First-principles data

Ac2MnO4 (P4_2/ncm, No. 138) by r2SCAN meta-GGA => net magnetic moment 0.00 μB per atom
GeSb2Te4 (Pnma, No. 62) by r2SCAN meta-GGA => net magnetic moment 0.00 μB per atom